First-principles data

Crystal	Symmetry	System	Method	Remark	¹³C isotropic hyperfine parameter a_iso [MHz]	¹³C anisotropic hyperfine parameter b (A∥ = a + 2b) [MHz]	Voronoi spin population of the atom [electrons]
diamond (carbon)	-	Mg_C-Si_C complex, charge +1, spin 1/2, about Cs symmetry, nucleus: C with 3 C at 1.47 to 1.62 Å and 1 Mg at 1.85 Å, with the most spin	DD-PBE0 on HSE06 geometries	probably depends on the cell's size	42.0	28.5	0.235
3C-SiC	F-43m	interstitial Si, 3C polytype, charge +2, spin 1, about C3v symmetry, nucleus: C with 4 Si at 1.88 to 1.89 Å, 5.67 Å from the atom with the most spin, mean of 9 alike	PBEsol on HSE06 geometries	the ground state is unsure; the cell is far too small for this state	7.76	0.02	0.005